DFT results

Formula & Symmetry & Case & Method & Remark & Result \\
\hline
ZnSiAsBi & R3m & - & PET-OMAD-S (machine-learned potential) & - & elastic stiffness c44 15.47 GPa; Voigt-Reuss-Hill Poisson ratio ν$_{VRH}$ 0.299; v$_{L}$ (polycrystal) 3.612 km s⁻¹; polycrystalline transverse sound velocity 1.934 km s⁻¹; θ$_{D}$^el 218.2 K \\
In$_{6}$TeSe$_{2}$S$_{3}$ & Cm & - & PBE+D3(BJ) & - & mass density 5.143 g/cm3; average nearest-neighbour interatomic distance 2.617 Å; lattice parameter along the a axis 6.945 Å; cell length b 12.03 Å; c-axis lattice parameter 8.590 Å; β angle of the conventional unit cell 105.5 deg \\
rhombohedral perovskite AlBiO$_{3}$ (11$\bar{2}$0) surface & - & 5.4 Å thick film & DFT (PBEsol) & - & ionisation energy 4.4 eV \\
Ga$_{6}$As$_{3}$PSb$_{2}$ & P1 & - & DFT (PBEsol) & - & mean interatomic distance between phosphorus and its 4 nearest neighbouring atoms 2.386 Å \\
WSTe & Cm & sheet, 2 layers & optB88-vdW & doubtful & ionisation energy 4.4 eV \\
In2PSb & R3m & As substituting for P, 1 in 7 & PET-OMAD-S (machine-learned potential) & - & substitution energy -0.1 eV \\
Cu & Fm-3m & (110) surface, 11.3 Å film & DFT (PBE) & - & D(E) averaged from about 0.2 eV below to about 0.2 eV above E$_{F}$ 0.273 states/eV per atom \\
In$_{2}$BrI & C2/m & - & PET-OMat-S (machine-learned potential) & - & shear modulus (VRH average) 5.86 GPa; Hill-averaged Young's modulus 14.92 GPa; largest normal-mode wavenumber at the simulation cell's Brillouin-zone center 91.91 cm^-1; Voigt-Reuss-Hill Poisson ratio ν$_{VRH}$ 0.272; v$_{L}$ (polycrystal) 1.953 km s⁻¹; polycrystalline transverse sound velocity 1.092 km s⁻¹ \\
SnSi$_{5}$C$_{2}$ (010) surface & Cm & 8.9 Å thick film & DFT (PBE) & - & surface energy per unit area 1.1 J/m^2 \\
Pb$_{3}$Ba (0001) surface & R$\bar{3}$m & 22.9 Å thick film & DFT (PBEsol) & - & surface energy per unit area 0.4 J/m^2 \\
Lu2AlGaB8 & Amm2 & - & SevenNet-l3i5 (machine-learned potential) & - & average volume per atom 10 Å³ per atom \\
Fe2Ni & P-3m1 & (0001) surface, 12.3 Å film & EAM (force field) & - & surface energy per unit area 1.9 J/m^2 \\
GaIn$_{2}$P$_{3}$ (100) surface & I$\bar{4}$m2 & 6.1 Å thick film & HSE06@PBE & - & conduction band minimum below the vacuum level 4.6 eV \\
Hf3Si2 & P4/mbm & - & DFT (PBEsol) & - & ΔE$_{f}$ -0.9 eV per atom \\
gallium(III) antimonide & Pa$\bar{3}$ & - & vdW-DF-cx & - & D(E) averaged from about 0.4 eV below to about 0.4 eV above E$_{F}$ 0.203 states/eV per atom \\
PdNiSi2 & Pmn21 & (010) surface, 5.4 Å film & DFT (PBEsol) & - & D(E) averaged from about 0.2 eV below to about 0.2 eV above E$_{F}$ 0.735 states/eV per atom \\
Cr$_{2}$NCl (11$\bar{2}$0) surface & P3m1 & 6.3 Å thick film & DFT (PBEsol) & doubtful & average nearest-neighbour interatomic distance 1.908 Å; extent of the slab's atomic coordinates along the surface normal 6.687 Å; shortest interatomic contact 1.703 Å \\
Pd$_{3}$Mg$_{2}$O$_{8}$ & P6$_{3}$mc & Cu incorporated on the Pd sublattice ($\mathrm{Cu_{Pd}}$), 1 in every 6 substituted & PBEsol0 & - & theoretical widest band gap in the vicinity of the Fermi level 1.738 eV; theoretical energy gap between occupied and unoccupied states 1.738 eV \\
PdHg & - & (110) film, about 11 Å thick & DFT (LDA) & - & work function φ 4.8 eV \\
BiSbSeTe$_{2}$ & R3m & 2D sheet, number of layers: 1 & r²SCAN+D3(BJ) & - & cleavage energy 0.3 J/m^2 \\
Zn$_{2}$HgCd$_{5}$Se$_{8}$ & P3m1 & Sb incorporated on the Cd sublattice ($\mathrm{Sb_{Cd}}$) (site 5 of 5), Sb doping level: 20% & PBE+D3(BJ) & - & theoretical energy gap between occupied and unoccupied states 0.000 eV \\
SnGeO$_{2}$ & P4/nmm & neutral Sn antisite on the Ge site ($\mathrm{Sn_{Ge}}$), relative to the pure elements, supercell of 32 atoms & r²SCAN+rVV10 & - & defect formation energy -0.6 eV \\
NiPtCoFe & Pmmm & - & DFT (LDA) & doubtful: it includes the strain energy of another functional's geometry & ΔE$_{f}$ -0.1 eV per atom \\
NbW & - & thin (100)-oriented layer, t ≈ 10 Å, outermost Nb atoms replaced with Ni & DFT (PBE) & - & work function φ 3.8 eV \\